Computed values

formula  space group  method  remark  energy relative to the composition-weighted average of Zr2Pd and Ti2Pd in their I4/mmm forms [meV atom⁻¹]
orthorhombic ordered Zr0.5Ti1.5Pd  Amm2, no. 38  LDA (VWN)  doubtful: it includes the strain energy of another functional's geometry  30.51